| crystal | space group | system | theory | remark | result |
|---|---|---|---|---|---|
| Zn3HgCd3Te7 | R3m | vanadium replacing Zn (site 1 of 3), 1 out of 9 | DFT (PBEsol) | doubtful: the moment doesn't fit the electron count, so bands are partly filled on this k-mesh | cell spin magnetic moment 2.778 Bohr magnetons; largest local magnetic moment (spin contribution) 2.422 Bohr magnetons |
| W2SSeTe2 | P3m1 | V_W (q = 0) (next to 3 S and 3 Se), calculated in a cell of 24 atoms | r²SCAN+rVV10 | doubtful: the moment doesn't fit the electron count, so bands are partly filled on this k-mesh | cell spin magnetic moment 0.531 Bohr magnetons; largest local magnetic moment (spin contribution) 0.050 Bohr magnetons |
| MoCuO4-III | P-1 | Zn_Cu, 1 out of 4 | AM05 | not the ground state; doubtful | cell spin magnetic moment 0.002 Bohr magnetons; largest local magnetic moment (spin contribution) 0.003 Bohr magnetons |
| Na3Ag3Mn3Te5S | P3 | far pair | HLE17 | not the ground state | cell spin magnetic moment 30 Bohr magnetons; largest local magnetic moment (spin contribution) 4.498 Bohr magnetons |
| KLiSO4 | P63 | neutral Li vacancy, 42-atom cell | r2SCAN meta-GGA | - | cell spin magnetic moment 1 Bohr magnetons; largest local magnetic moment (spin contribution) 0.084 Bohr magnetons |
| PtSnS2Se2 | C2 | Fe_Sn, 1 out of 4 | DFT (PBEsol) | doubtful: the moment doesn't fit the electron count, so bands are partly filled on this k-mesh | cell spin magnetic moment 2.667 Bohr magnetons; largest local magnetic moment (spin contribution) 2.392 Bohr magnetons |
| Ga2GeO5 | Pnnm | P_O (site 2 of 4), 1 out of 20 | DFT-LDA | - | cell spin magnetic moment 1 Bohr magnetons; largest local magnetic moment (spin contribution) 0.720 Bohr magnetons |
| ZnBaCl4 | Pbcn | V_Cl (q = 0) (site 1 of 2), calculated in a cell of 24 atoms | r²SCAN+D4 | - | cell spin magnetic moment 1 Bohr magnetons; largest local magnetic moment (spin contribution) 0.227 Bohr magnetons |
| stannite-type SnCdCu2Te4 | - | Cr_Cu, 1 out of 8 | DFT (PBEsol) | doubtful: the moment doesn't fit the electron count, so bands are partly filled on this k-mesh | cell spin magnetic moment 4.618 Bohr magnetons; largest local magnetic moment (spin contribution) 3.738 Bohr magnetons |
| Cd4Mg3S6Se | Cm | As_S (site 2 of 6), 1 out of 12 | DFT (PBEsol) | doubtful: it relaxed to a cell whose proportions differ from the given one's by over 8% | cell spin magnetic moment 1 Bohr magnetons; largest local magnetic moment (spin contribution) 0.387 Bohr magnetons |
| cubic La2O3 | Ia-3 | V_La (q = 0) (site 2 of 2), calculated in a cell of 40 atoms | r2SCAN meta-GGA | - | cell spin magnetic moment 3 Bohr magnetons; largest local magnetic moment (spin contribution) 0.155 Bohr magnetons |
| VTaO5 | Pnma | C_O (site 3 of 4), 1 out of 20 | r2SCAN meta-GGA | - | cell spin magnetic moment 2 Bohr magnetons |
| Ga6N5P | R3 | neutral N vacancy (site 3 of 3), 24-atom cell | DFT (PBEsol) | doubtful | cell spin magnetic moment 0.125 Bohr magnetons; largest local magnetic moment (spin contribution) 0.015 Bohr magnetons |
| MnK2GeF6 | R-3 | Ag_Ge, 1 out of 4 | HSE06 hybrid DFT | - | cell spin magnetic moment 19 Bohr magnetons; largest local magnetic moment (spin contribution) 4.355 Bohr magnetons |
| wurtzite MgTe | P63mc | V substituting for Mg, 1 in 18 | HSE06 hybrid DFT | - | cell spin magnetic moment 3 Bohr magnetons; largest local magnetic moment (spin contribution) 2.626 Bohr magnetons |
| ZnMgS2 | I-42d | V_Zn (q = 0), calculated in a cell of 32 atoms | DFT (PBEsol) | doubtful: the moment doesn't fit the electron count, so bands are partly filled on this k-mesh | cell spin magnetic moment 1.772 Bohr magnetons; largest local magnetic moment (spin contribution) 0.250 Bohr magnetons |
| In3BAs2Sb2 | P1 | Fe_In (site 1 of 3), 1 out of 12 | r²SCAN+rVV10 | doubtful: the moment doesn't fit the electron count, so bands are partly filled on this k-mesh | cell spin magnetic moment 3.811 Bohr magnetons; largest local magnetic moment (spin contribution) 3.275 Bohr magnetons |
| Al2GaSc2N5 | Imm2 | V_Ga (q = 0), calculated in a cell of 50 atoms | DFT-LDA | - | cell spin magnetic moment 3 Bohr magnetons; largest local magnetic moment (spin contribution) 0.790 Bohr magnetons |
| VRb2As2 | Ibam | Ta_V, 1 out of 6 | r2SCAN meta-GGA | - | cell spin magnetic moment 6 Bohr magnetons; largest local magnetic moment (spin contribution) 1.627 Bohr magnetons |
| Cs2K2HgSb2 | R-3m | Ag substituting for Hg, 1 in 4 | DFT (PBEsol) | - | cell spin magnetic moment 0.981 Bohr magnetons; largest local magnetic moment (spin contribution) 0.116 Bohr magnetons |
| VMoSe4 | Pmma | Cl_Se (next to 1 Mo and 2 V), 1 out of 16 | rVV10 | - | cell spin magnetic moment 0.799 Bohr magnetons; largest local magnetic moment (spin contribution) 0.474 Bohr magnetons |
| GaLaOS2 | Pbcm | As_O, 1 out of 8 | r2SCAN meta-GGA | - | cell spin magnetic moment 1 Bohr magnetons; largest local magnetic moment (spin contribution) 0.299 Bohr magnetons |
| Cu2BaO2 | I4_1/amd | Pb_Cu, 1 out of 12 | r²SCAN+rVV10 | doubtful | cell spin magnetic moment 0.334 Bohr magnetons; largest local magnetic moment (spin contribution) 0.051 Bohr magnetons |
| Al2BiLaO6 | Imm2 | P_O (site 2 of 3), x_P = 16.7% | DD-RSH-CAM | doubtful | cell spin magnetic moment 0.250 Bohr magnetons; largest local magnetic moment (spin contribution) 0.086 Bohr magnetons |